Simulation summary

[BEEF-vdW] Ba6Mg19Al4 (F-43m), interstitial hydrogen (remark: in a cell of 29 atoms): single-atom hydrogen binding energy in the host = 0.92 eV, relaxation volume Ω_rel of an interstitial hydrogen atom = -9.3 Å^3
[r2SCAN] TaNiAl (Cmcm) (remark: the magnetic order is undecided): net spin moment = 0.0 μB/atom